DFT results

When the (100) facet of Au₂AgIn [I4̄m2, No. 119] (8.2 Å thick film) is calculated with DFT (PBEsol) (remark: doubtful), the D(E) averaged from about 0.2 eV below to about 0.2 eV above EF is 0.367 states/eV per atom.